transition-state theory on HSE06-D3(BJ)//r²SCAN+rVV10 run on (001)-oriented monoclinic HfO₂ with an aminated surface of 3.8 NH₂ bridges and 3.8 OH bridges per nm², reaction O-H* + Hf(NMe2)4 → O-Hf(NMe2)3* + HNMe2 (Hf(NMe2)4 = tetrakis(dimethylamido)hafnium), lateral cell area 1.06 nm², under 10 Pa of gas (remark: r2SCAN+rVV10 missed its lab check on sticking probabilities; a lower path may exist; crowded by its periodic images; the slab has a lower form) finished: Arrhenius activation energy of the reaction from the adsorbed state (250 °C) = 0.25 eV, log10 of the rate constant of the reaction from the adsorbed state in s⁻¹ (250 °C) = 11.5, log10 of the reverse rate constant in s⁻¹ (250 °C) = 12.1, log10 of the reaction probability per collision (250 °C) = 0.0